* Pb2CdI6 (P3m1): PBE0@PBE theoretical E_gap 3.34 eV
* Cs2Cu2Cl3Br3 (Cm, monoclinic), -0.8% [010] uniaxial strain: GGA-PBEsol theoretical E_gap 0.00 eV
* Ni2As2S3Se3 (R3, rhombohedral), keeping the Ni2P2S3Se3 lattice: r²SCAN+rVV10 theoretical E_gap 0.00 eV
* YScAl2O6 (I-42m, tetragonal): GGA-PBE theoretical E_gap 3.07 eV